First-principles data

NaSr2LaSe4 (#10)
functional: DFT (PBEsol)
static k value: 13.9

wurtzite AlN
functional: DFT (PBEsol)
bulk modulus B: 202 GPa
experiment: bulk modulus 202 GPa (wurtzite)